Computed values

Rh in Fm-3m, C migration by the interstitial mechanism, under 1 bar each of CH4 and H2, as if the solution stayed dilute and no compound formed by r2SCAN+rVV10 + harmonic transition-state theory on rescaled r2SCAN geometries and vibrations (remark: the same calculation in r2SCAN missed its lab check on diffusivities) => log10 P (permeability in atoms/m/s, T = 100 °C) -19.8, log10 P (permeability in atoms/m/s, T = 400 °C) 1.5, log10 P (permeability in atoms/m/s, T = 800 °C) 11.6
hexagonal Ti in #194, migration of the oxygen interstitial, in the fastest direction, nearly isotropic, under 1 bar of O2, as if the solution stayed dilute and no compound formed by RPBE + harmonic transition-state theory on rescaled r2SCAN geometries and vibrations (remark: the same calculation in r2SCAN missed its lab check on diffusivities; beyond the dilute limit, so only a formal value) => log10 P (permeability in atoms/m/s, T = 100 °C) 60.4, log10 P (permeability in atoms/m/s, T = 400 °C) 41.5, log10 P (permeability in atoms/m/s, T = 800 °C) 32.8